First-principles data

According to r2SCAN meta-GGA, the interstitial Frank partial in zinc selenide (F-43m) (b = 1/3⟨111⟩, line direction ⟨110⟩, stacking fault on (111), lowest-energy core structure found, dislocation dipole array with core separation 20 Å) (remark: not checked against measurements) has a shortest Zn-Se bond length at the Zn core of 2.39 angstrom, a d_max(Zn–Se) at the Zn core of 2.63 angstrom, a shortest Zn-Zn bond length at the Zn core of 2.38 angstrom and a max. Zn-Zn bond length, Zn core of 2.54 angstrom.